{"compound": "orthorhombic GaYZr₂", "space_group": "Cmcm", "system": "(1 1 0) facet, slab thickness = 4.2 Å", "method": "SCAN+rVV10", "calculated energy gap [eV]": 0.00}
{"compound": "tetragonal Ag₈Sc₁₀SiSn", "space_group": "I4/mmm", "method": "DFT-r2SCAN", "calculated energy gap [eV]": 0.00}
{"compound": "SrIn5", "space_group": "P6/mmm", "system": "(10-10) surface, 4.5 Å film", "method": "DFT-HSE06", "calculated energy gap [eV]": 0.00}
{"compound": "cubic AlCrHfRu", "space_group": "F-43m", "system": "(1 1 0) facet, slab thickness = 6.6 Å", "method": "DFT-PBEsol", "calculated energy gap [eV]": 0.00}
{"compound": "tetragonal AgHg₂InSe₄", "space_group": "I-42m", "method": "DFT (LDA)", "calculated energy gap [eV]": 0.00}
{"compound": "monoclinic Br₂IOTa", "space_group": "C2/m", "method": "r²SCAN+D3(BJ)", "calculated energy gap [eV]": 1.80}
{"compound": "orthorhombic BaBiCdPSr", "space_group": "Cmc2₁", "system": "(1 1 0) facet, slab thickness = 13.3 Å", "method": "DFT-r2SCAN", "calculated energy gap [eV]": 0.74}
{"compound": "monoclinic Ag₄Al₃", "space_group": "C2/m", "system": "(0 0 1) facet, slab thickness = 13.0 Å", "method": "HSE12s", "calculated energy gap [eV]": 0.00}
{"compound": "Ti4GaSn", "space_group": "P-6m2", "system": "(11-20) surface, 6.9 Å film", "method": "DFT-HSE06", "calculated energy gap [eV]": 0.00}
{"compound": "In₅Ti₂", "system": "film with its surfaces parallel to the (100) planes, thickness ≈ 10 Å, Zn substituted for the outermost In", "method": "HSE12s", "calculated energy gap [eV]": 0.00}
{"compound": "orthorhombic Co₂Ga₅Sr", "space_group": "Immm", "system": "(1 0 0) facet, slab thickness = 9.9 Å", "method": "HSE12", "calculated energy gap [eV]": 0.00}
{"compound": "orthorhombic Mo₅Nb₆Ru", "space_group": "Immm", "method": "HISS", "calculated energy gap [eV]": 0.00}
{"compound": "trigonal F₆Na₂Te", "space_group": "P312", "method": "DD-r²SCANH", "calculated energy gap [eV]": 7.38}
{"compound": "orthorhombic CaO₄Y₂", "space_group": "Cmcm", "method": "DFT-HSE06", "calculated energy gap [eV]": 4.73}
{"compound": "bct tin", "space_group": "I4/mmm", "system": "(0 0 1) facet, slab thickness = 6.7 Å", "method": "DFT-HSE06", "calculated energy gap [eV]": 0.00, "expt.": "bulk Sn (α): band gap 0.0 eV (300 K, direct)"}
{"compound": "tetragonal Rh₅TiZn₂", "space_group": "I4/mmm", "system": "(1 0 0) facet, slab thickness = 9.8 Å", "method": "DFT-PBEsol", "calculated energy gap [eV]": 0.00}
{"compound": "monoclinic S₄TiZr", "space_group": "P2/m", "system": "atomically thin sheet, 2L", "method": "rev-vdW-DF2", "calculated energy gap [eV]": 0.30}
{"compound": "Pb6Se3STe2", "space_group": "C2", "method": "DFT-HSE06", "calculated energy gap [eV]": 0.79}
{"compound": "RuCrO4", "space_group": "Cmmm", "method": "DFT-HSE06", "remark": "doubtful", "calculated energy gap [eV]": 0.00}
{"compound": "monoclinic PtS₂Se₂V", "space_group": "C2/m", "system": "atomically thin sheet, 2L", "method": "DFT-r2SCAN", "calculated energy gap [eV]": 0.00}
{"compound": "hexagonal STeY₂", "space_group": "P6₃/mmc", "method": "DFT-r2SCAN", "calculated energy gap [eV]": 0.00}
{"compound": "monoclinic Cd₂Mg₂S₅Zn", "space_group": "Cm", "system": "(0 1 0) facet, slab thickness = 4.0 Å", "method": "DFT-r2SCAN", "calculated energy gap [eV]": 3.26}
{"compound": "cubic Pt₃Yb", "space_group": "Pm-3m", "method": "LDA (VWN)", "calculated energy gap [eV]": 0.00}
{"compound": "monoclinic Al₂AsGaIn₃P₅", "space_group": "Cm", "method": "HSE12s", "calculated energy gap [eV]": 2.08}